Computed values

compound  space group  method  result
Ta₃Zr₂Si₄  P2₁/c  DFT-r2SCAN  electrons per atom (filled shells, Zr 4d) 3.2; band centre from the Fermi level (filled shells, Zr 4d) -2.81 eV; electrons per atom (filled shells, Ta 5d) 4.3; band centre from the Fermi level (filled shells, Ta 5d) -3.05 eV; electrons per atom (filled shells, Si 3p) 2.9; band centre from the Fermi level (filled shells, Si 3p) -4.12 eV
Hf₅MnN₆  C2/m  DFT-r2SCAN  electrons per atom (filled shells, Mn 3d) 5.4; band centre from the Fermi level (filled shells, Mn 3d) -3.36 eV; electrons per atom (filled shells, Hf 5d) 2.3; band centre from the Fermi level (filled shells, Hf 5d) -4.84 eV; electrons per atom (filled shells, N 2p) 4.2; band centre from the Fermi level (filled shells, N 2p) -5.61 eV